Calculated properties

compound	case	theory	remark	Gibbs free energy of the second intermediate (adduct) relative to the separated reactants at 25 °C [kJ mol⁻¹]
the aqueous cleavage of the Si-F bond of Si(OSiH3)3-F (a cluster model of fluorinated SiO2) by water (helped by H3PO4)	3 further explicit waters, etchant at 1 mol/L, associative path	ωB97M-V/SMD//B3LYP-D4	this method missed its lab check	56.8